- PdNi2S4 (I4_1/amd, No. 141), zinc substituting for nickel, on 1 of 8 sublattice sites: optB88-vdW (remark: doubtful: it includes the strain energy of another functional's geometry) substitution energy 0.47 eV
- Sc2NiAl (P4/mmm), (110) surface, 6.8 Å film: LDA density of states within about 0.2 eV of the Fermi level 0.917 states/eV per atom
- Ga4Al3N7 (Cm, No. 8), neutral nitrogen vacancy (site 5 of 7), 28-atom supercell, elemental reference states: HSE06 (remark: doubtful: it includes the strain energy of another functional's geometry) defect formation energy 4.57 eV
- Ag2HfCl6, neutral silver vacancy in a sheet, 36-atom supercell: HSE06 electron affinity 7.76 eV